When CeNa4S8Y3 in #166 is calculated with r2SCAN shifted to the HSE06 gap, the photon energy at which the direct absorption coefficient reaches 1 μm⁻¹ is 3.08 eV, the calculated optical absorption onset relative to Eg is 0.29 eV, the photon energy at which the direct absorption coefficient reaches 10 μm⁻¹ is 5.53 eV, the direct optical absorption coefficient α at λ = 589 nm is 0.00 per μm and the theoretical maximum power conversion efficiency of a 0.5 μm thick solar cell from direct absorption is 3.2 %.
When Br6MnSnSr in #163 is calculated with r2SCAN+U+rVV10, the calculated E_gap is 3.02 eV.
When PaRb3S6Sc2 in #12 is calculated with r2SCAN+rVV10, the shortest Sc–S bond length is 2.65 angstrom, the shortest Pa–S bond length is 2.74 angstrom and the shortest Rb–S bond length is 3.22 angstrom.
When Pd3PtTi4 in #47 is calculated with DFT-r2SCAN, the 3d orbital population per Ti atom (occupied states) is 2.8, the DOS-weighted average of E − EF over occupied Ti 3d states is -2.13 eV, the 4d orbital population per Pd atom (occupied states) is 9.2, the DOS-weighted average of E − EF over occupied Pd 4d states is -3.96 eV, the 5d orbital population per Pt atom (occupied states) is 8.9 and the DOS-weighted average of E − EF over occupied Pt 5d states is -4.40 eV.